{"compound": "Al3AgY2", "space_group": "R-3m", "method": "r2SCAN", "volume [Å³ per atom]": 20}
{"compound": "Cd12MnAs23", "space_group": "P1", "method": "r²SCAN+rVV10", "maximum on-site magnetic moment [μB]": 3.79, "saturation magnetisation μ_0M_s [T]": 0.00, "energy gain of the FM state over the most stable alternative spin configuration [meV per magnetic atom]": -8}